Simulation summary

hexagonal CrMnNi2As2 (space group P-62m), +1% biaxial strain in the (0001) plane; PET-OMat-S (machine-learned potential); strain energy 1.080 meV atom⁻¹; average in-plane stress (tensile positive) 1.115 GPa
Cd2SeTe (space group P3m1), +2.25% biaxial strain in the (0001) plane; SevenNet-l3i5 (machine-learned potential); strain energy 6.738 meV atom⁻¹; average in-plane stress (tensile positive) 1.416 GPa